Ba1 Co1 P2 Rh1 (space group I-4m2) (lattice fixed to that of BaRhCoAs2) was studied in TASK, where its magnetization M equals 0.23 μ_B/atom. Ni1 O1 (space group R-3m) (-1.5% [11-20] uniaxial strain) was studied in WC+U, where its magnetization M equals 0.00 μ_B/atom. Cl5 Cr1 Na2 O1 (space group Cm) was studied in GGA-PBEsol, where its magnetization M equals 0.11 μ_B/atom. CaMnSi2O6 (space group R-3) (-2% uniaxial strain along [11-20]) was studied in r2SCAN+rVV10, where its magnetization M equals 0.50 μ_B/atom. F6 Hf1 V1 (space group Fm-3m) was studied in HSE, where its magnetization M equals 0.38 μ_B/atom. Within PBEsol+SOC, C1 N4 Ta2 Ti3 (space group P3m1) is found to have a magnetization M of 0.09 μ_B/atom. Within GGA-PBEsol, PtCo4Pd (space group P2/m) (on the lattice of MnCo4Pd) is found to have a magnetization M of 1.21 μ_B/atom. Within r²SCAN, rhombohedral LaFeO3 (uniaxial strain ∥ [0001]: -3%, transverse dimensions constant) is found to have a magnetization M of 0.94 μ_B/atom. Experimentally, unstrained LaFeO3 (orthorhombic perovskite, Pnma) has a saturation moment per atom of 0.0088 μB (single crystal, in a saturating field, weak ferromagnetic moment of canted antiferromagnet, bulk). Fe7 Mn1 (space group Im-3m) was studied in WC, where its magnetization M equals 2.09 μ_B/atom. Within AM05+SOC, MnCo2Pd (space group P4mm) is found to have a magnetization M of 1.82 μ_B/atom. Within HSE, Fe1 Ga1 (space group Pm-3m) is found to have a magnetization M of 1.43 μ_B/atom. FeO2 (space group P42nm) (+1.6% uniaxial strain along [100], other dimensions held) was studied in GGA-PBEsol, where its magnetization M equals 0.00 μ_B/atom.